DFT results

CsRb2K2ReO6 [C2/m]
functional: r²SCAN
absolute value of the nuclear quadrupole coupling constant of rubidium: 36.7 MHz
maximum rubidium nuclear quadrupole resonance (NQR) frequency: 18.5 MHz
electric field gradient (EFG) Vzz at potassium nuclei: 4.16 ×10²¹ V/m²
EFG asymmetry (K): 0.17
absolute value of the nuclear quadrupole coupling constant of potassium: 6.07 MHz
maximum potassium nuclear quadrupole resonance (NQR) frequency: 3.05 MHz

CuRh2Y2 [C2/c, No. 15]
functional: r²SCAN
absolute value of the nuclear quadrupole coupling constant of copper: 20.4 MHz
maximum copper nuclear quadrupole resonance (NQR) frequency: 10.7 MHz

NiCaLi2F6 [R3, No. 146]
functional: r2SCAN+U
absolute value of the nuclear quadrupole coupling constant of nickel: 0.264 MHz
maximum nickel nuclear quadrupole resonance (NQR) frequency: 0.132 MHz

NiAg2GeS4 [P1, No. 1]
functional: r²SCAN
absolute value of the nuclear quadrupole coupling constant of germanium: 3.30 MHz
maximum germanium nuclear quadrupole resonance (NQR) frequency: 0.520 MHz

VNiPd [Imm2]
functional: r²SCAN
absolute value of the nuclear quadrupole coupling constant of nickel: 11.2 MHz
maximum nickel nuclear quadrupole resonance (NQR) frequency: 5.86 MHz
electric field gradient (EFG) Vzz at palladium nuclei: 5.64 ×10²¹ V/m²
EFG asymmetry (Pd): 0.21
absolute value of the nuclear quadrupole coupling constant of palladium: 89.9 MHz
maximum palladium nuclear quadrupole resonance (NQR) frequency: 26.8 MHz

Al2SrSe2S2 [Cccm, No. 66]
functional: r2SCAN+rVV10
absolute value of the nuclear quadrupole coupling constant of sulfur: 7.97 MHz
maximum sulfur nuclear quadrupole resonance (NQR) frequency: 4.29 MHz

C7H6ClNO [P21/c]
functional: r2SCAN+rVV10
absolute value of the nuclear quadrupole coupling constant of nitrogen: 5.28 MHz
maximum nitrogen nuclear quadrupole resonance (NQR) frequency: 4.81 MHz
electric field gradient (EFG) Vzz at chlorine nuclei: 34.7 ×10²¹ V/m²
EFG asymmetry (Cl): 0.13
absolute value of the nuclear quadrupole coupling constant of chlorine: 68.5 MHz
maximum chlorine nuclear quadrupole resonance (NQR) frequency: 34.3 MHz

ZrKSe2F [P2_1/m, No. 11]
functional: r2SCAN+rVV10
absolute value of the nuclear quadrupole coupling constant of zirconium: 25.6 MHz
maximum zirconium nuclear quadrupole resonance (NQR) frequency: 7.67 MHz
electric field gradient (EFG) Vzz at fluorine nuclei: 3.39 ×10²¹ V/m²
EFG asymmetry (F): 0.24

Ga2In5Sr [Immm, No. 71]
functional: r²SCAN
absolute value of the nuclear quadrupole coupling constant of gallium: 16.2 MHz
maximum gallium nuclear quadrupole resonance (NQR) frequency: 8.10 MHz

Pt2MnSc [Pmmm, No. 47]
functional: r²SCAN
absolute value of the nuclear quadrupole coupling constant of manganese: 12.7 MHz
maximum manganese nuclear quadrupole resonance (NQR) frequency: 3.63 MHz

RuCrVNb [P4mm, No. 99]
functional: r²SCAN
absolute value of the nuclear quadrupole coupling constant of vanadium: 1.34 MHz
maximum vanadium nuclear quadrupole resonance (NQR) frequency: 0.288 MHz
electric field gradient (EFG) Vzz at chromium nuclei: 1.68 ×10²¹ V/m²
EFG asymmetry (Cr): 0.00
absolute value of the nuclear quadrupole coupling constant of chromium: 6.11 MHz
maximum chromium nuclear quadrupole resonance (NQR) frequency: 3.05 MHz

Co2NbB2 [I4/mmm, No. 139]
functional: r²SCAN
absolute value of the nuclear quadrupole coupling constant of cobalt: 25.9 MHz
maximum cobalt nuclear quadrupole resonance (NQR) frequency: 5.56 MHz
electric field gradient (EFG) Vzz at boron nuclei: 0.01 ×10²¹ V/m²

AlRuLa4 [C2/c, No. 15]
functional: r²SCAN
absolute value of the nuclear quadrupole coupling constant of aluminum: 5.44 MHz
maximum aluminum nuclear quadrupole resonance (NQR) frequency: 1.52 MHz

GaRhNiTi [I-4m2, No. 119]
functional: r²SCAN
absolute value of the nuclear quadrupole coupling constant of gallium: 5.59 MHz
maximum gallium nuclear quadrupole resonance (NQR) frequency: 2.80 MHz

In2Rh4Mg2B [I4/mmm, No. 139]
functional: r²SCAN
absolute value of the nuclear quadrupole coupling constant of boron: 1.83 MHz
maximum boron nuclear quadrupole resonance (NQR) frequency: 0.915 MHz

ZnCaF4 [Cmc2_1, No. 36]
functional: r²SCAN
absolute value of the nuclear quadrupole coupling constant of zinc: 5.80 MHz
maximum zinc nuclear quadrupole resonance (NQR) frequency: 1.72 MHz